Computed values

Task: estimate the RPBE//rev-vdW-DF2 result for the reaction of adsorbed cyclo[C(CH₂CH₂)CHCHCHCH] with adsorbed O to adsorbed cyclo[C(CHCH₂)CHCHCHCH] and OH on Mo(110) (remark: not checked against measurements).
Answer: reaction energy (each species adsorbed separately) 0.31 eV

Task: estimate the rev-vdW-DF2 result for the reaction NH3* + Cl* → NH2* + HCl* on Rh(111) precovered with 4.0 Cl per nm² (1.01 nm² cell) (remark: not checked against measurements; an adsorbed state may be short-lived).
Answer: reaction energy (each species adsorbed separately) 1.46 eV

Q: What does r2SCAN+rVV10//rev-vdW-DF2 give for the reaction Mo((CH3)3CN)2(N(CH3)2)2* → Mo((CH3)3CN)(N(CH3)2)2* + (CH3)3CN* on Mo/N-terminated β-Mo2N(001) (remark: this method puts whole depositions too far uphill)?
A: The reaction energy (each species adsorbed separately) is -0.07 eV.

Task: estimate the RPBE//rev-vdW-DF2 result for scission of SiH₂F* into SiHF* and H* on the (011) face of PtSi terminated by Si (axes b < a < c) (remark: not checked against measurements).
Answer: reaction energy (each species adsorbed separately) -0.24 eV

Q: What does RPBE//r2SCAN+rVV10 give for the reaction GeH2* → Ge* + H2(g) (elimination from an adsorbed fragment; the group's H leaves with one of its own H atoms) bridging neighbouring atoms of two dimers in one row (Si and Si) on otherwise H-covered Si(001)-2×1 (2.36 nm² cell) (remark: not checked against measurements)?
A: The reaction energy (to the separated products) is 0.41 eV, the reaction energy (to the adsorbed products, before desorption) is 0.42 eV and the desorption energy of the gaseous product is -0.01 eV.

Q: What does RPBE//r2SCAN+rVV10 give for the reaction Ge2H6(g) → GeH3* + GeH3* (dissociative adsorption; GeH3 goes to the Si atom and GeH3 to the Ge atom) at the two atoms of one dimer (bare Si and bare Ge) on pseudomorphic Si₀.₅Ge₀.₅(001)-2×1 on the Si lattice (−2.0% strain), with co-adsorbed H on sites surrounding the reaction site (surface cell area 2.36 nm²) (remark: not checked against measurements; one random arrangement of the alloy; other bonds change too; the product isn't quite the equation's)?
A: The reaction energy (from the separated reactants to the product) is -0.11 eV.

Task: estimate the RPBE//rev-vdW-DF2 result for the reaction of adsorbed RuCl₂(CO)₃ with adsorbed Si(CH₃)₃ to form adsorbed RuCl(CO)₃ and SiCl(CH₃)₃ on Ru(0001) (remark: this method puts whole depositions too far uphill).
Answer: reaction energy (each species adsorbed separately) -0.11 eV

Task: estimate the rev-vdW-DF2 result for H₂* + F* → HF* + H* on the aluminum-terminated (100) surface of RuAl (remark: not checked against measurements).
Answer: reaction energy (each species adsorbed separately) 1.57 eV

Task: estimate the RPBE//rev-vdW-DF2 result for SiBrN(CH₃)₂(ads) → N(CH₃)₂(ads) + SiBr(ads) on C54-phase TiSi₂(111) with Si termination (remark: not checked against measurements).
Answer: reaction energy (each species adsorbed separately) 0.28 eV

Task: estimate the rev-vdW-DF2 result for the reaction Al(CH3)F* → AlF* + CH3* on Al/Co-terminated CoAl(110) (remark: this method puts whole depositions too far uphill).
Answer: reaction energy (each species adsorbed separately) -0.30 eV

Q: What does rev-vdW-DF2 give for the elementary step CH₂C* + * → CH₂* + C* on Ir(211) (remark: not checked against measurements)?
A: The reaction energy (each species adsorbed separately) is 0.00 eV.

Q: What does r2SCAN+rVV10 give for the reaction O-H* + Hf(NMe2)4 → O-Hf(NMe2)3* + HNMe2 (Hf(NMe2)4 = tetrakis(dimethylamido)hafnium) at a full inhibitor layer of acetic acid (bound by AcOH + OH* → C2H3O2* + H2O; 3.4 per nm²), less one molecule per cell, on a-WO₃ with 4.1 OH/nm² (W native oxide model) (1.46 nm² surface unit cell) (remark: not checked against measurements; may be too low, as electrons probably enter the slab's coarsely sampled conduction band; one patch of a glass that a learned potential made)?
A: The reaction energy (from the separated reactants to the adsorbed products) is -1.94 eV.